Calculated properties

Compound & Space group & Method & DOS within ~0.4 eV of EF [states/eV per atom] & Mixing energy relative to BaMgCu₂ and BaZnCu₂ in the R-3m structure [meV per atom] \\
\hline
Cu₆ZnMg₂Ba₃ & C2/m & LDA & 0.493 & 5.850 \\